At the DFT-PBEsol level, W5Mo3 (space group #155) shows a frequency of the lowest Γ-point optical mode (negative values denote imaginary frequencies) of 108.0 cm^-1. At the DFT-PBEsol level, Zr6C5O (space group C2/m) shows a frequency of the lowest Γ-point optical mode (negative values denote imaginary frequencies) of 174.9 cm^-1. At the PET-OMAD-S (machine-learned potential) level, Mg2Pb3S3Se2 (space group #160) shows a frequency of the lowest Γ-point optical mode (negative values denote imaginary frequencies) of 34.97 cm^-1. According to DFT-PBEsol, WPd12 (space group Im-3) has a frequency of the lowest Γ-point optical mode (negative values denote imaginary frequencies) of 81.34 cm^-1. At the DFT-PBEsol level, MgTl2Cl4 (space group #12) shows a frequency of the lowest Γ-point optical mode (negative values denote imaginary frequencies) of 29.51 cm^-1. According to DFT-r2SCAN, In2Ga2N3As (space group Cm) has a frequency of the lowest Γ-point optical mode (negative values denote imaginary frequencies) of 51.97 cm^-1. At the PET-MAD-S 1.6 (machine-learned potential) level, V8Mo (space group #139) shows a frequency of the lowest Γ-point optical mode (negative values denote imaginary frequencies) of 147.1 cm^-1. At the SevenNet-l3i5 (machine-learned potential) level, Rh2Ni3 (space group #166) shows a frequency of the lowest Γ-point optical mode (negative values denote imaginary frequencies) of 65.24 cm^-1. At the PET-OMat-S (machine-learned potential) level, Ti4InC2P (space group P-6m2) shows a frequency of the lowest Γ-point optical mode (negative values denote imaginary frequencies) of 74.45 cm^-1. At the PET-OMAD-S (machine-learned potential) level, BaSiSe3 (space group #12) shows a frequency of the lowest Γ-point optical mode (negative values denote imaginary frequencies) of 27.42 cm^-1. According to MACE-MPA-0 (machine-learned potential), CaNi4Ge6 (space group #121) has a frequency of the lowest Γ-point optical mode (negative values denote imaginary frequencies) of 61.86 cm^-1. At the SevenNet-0 (machine-learned potential) level, MnCu2Ga (space group Fm-3m) shows a frequency of the lowest Γ-point optical mode (negative values denote imaginary frequencies) of 117.1 cm^-1. At the MACE-MPA-0 (machine-learned potential) level, Ti2Mo3Si3 (space group #72) shows a frequency of the lowest Γ-point optical mode (negative values denote imaginary frequencies) of 111.0 cm^-1. According to PET-OMAD-S (machine-learned potential), Nb4ZnSi (space group #124) has a frequency of the lowest Γ-point optical mode (negative values denote imaginary frequencies) of 108.0 cm^-1. At the DFT-PBEsol level, Y4Ag2InGa (space group #166) shows a frequency of the lowest Γ-point optical mode (negative values denote imaginary frequencies) of 47.70 cm^-1. According to SevenNet-l3i5 (machine-learned potential), V10Mn (space group #12) has a frequency of the lowest Γ-point optical mode (negative values denote imaginary frequencies) of 96.64 cm^-1. At the MACE-MPA-0 (machine-learned potential) level, BaOsCoO6 (space group P312) shows a frequency of the lowest Γ-point optical mode (negative values denote imaginary frequencies) of 80.45 cm^-1. At the MACE-MPA-0 (machine-learned potential) level, RuRh2Pd (space group #123) shows a frequency of the lowest Γ-point optical mode (negative values denote imaginary frequencies) of 107.9 cm^-1. According to DFT-PBEsol, TaNbMoP3 (space group #8) has a frequency of the lowest Γ-point optical mode (negative values denote imaginary frequencies) of 139.6 cm^-1. At the PET-OMAD-S (machine-learned potential) level, Ta2Nb4CN5 (space group #12) shows a frequency of the lowest Γ-point optical mode (negative values denote imaginary frequencies) of 142.9 cm^-1. At the DFT-r2SCAN level, Ag4Zn3 (space group #139) (remark: doubtful: it relaxed to a cell whose proportions differ from the given one's by over 8%) shows a frequency of the lowest Γ-point optical mode (negative values denote imaginary frequencies) of 55.25 cm^-1. According to PET-OMAD-S (machine-learned potential), CaZnPH (space group #166) has a frequency of the lowest Γ-point optical mode (negative values denote imaginary frequencies) of 92.38 cm^-1. At the DFT-PBEsol level, Fe5Co2Pt2Ni (space group #99) shows a frequency of the lowest Γ-point optical mode (negative values denote imaginary frequencies) of 59.69 cm^-1. At the DFT-PBEsol level, Hf4AlC2Se (space group P-6m2) shows a frequency of the lowest Γ-point optical mode (negative values denote imaginary frequencies) of 65.09 cm^-1. At the PET-MAD-S 1.6 (machine-learned potential) level, Ra2MgF6 (space group #139) shows a frequency of the lowest Γ-point optical mode (negative values denote imaginary frequencies) of 54.93 cm^-1. At the DFT-PBEsol level, Mg3ZnGa4 (space group #71) shows a frequency of the lowest Γ-point optical mode (negative values denote imaginary frequencies) of 35.67 cm^-1. At the DFT-PBEsol level, SrPbSe2 (space group R-3m) shows a frequency of the lowest Γ-point optical mode (negative values denote imaginary frequencies) of 56.15 cm^-1, an average high-frequency dielectric constant of 8.581 and a n_avg (long-wavelength limit, mean over directions) of 2.929. At the DFT-PBEsol level, RhTeS2 (space group #166) shows a frequency of the lowest Γ-point optical mode (negative values denote imaginary frequencies) of 63.03 cm^-1. According to DFT-PBEsol, Au3Cu2 (space group #139) has a frequency of the lowest Γ-point optical mode (negative values denote imaginary frequencies) of 61.20 cm^-1. According to rVV10, SnZnSSe (space group #156) has a frequency of the lowest Γ-point optical mode (negative values denote imaginary frequencies) of 17.59 cm^-1. According to DFT-PBEsol, Y4RuIr2 (space group R-3m) has a frequency of the lowest Γ-point optical mode (negative values denote imaginary frequencies) of 76.02 cm^-1. According to DFT-PBEsol, Ti6Al2C (space group #225) has a frequency of the lowest Γ-point optical mode (negative values denote imaginary frequencies) of 113.2 cm^-1.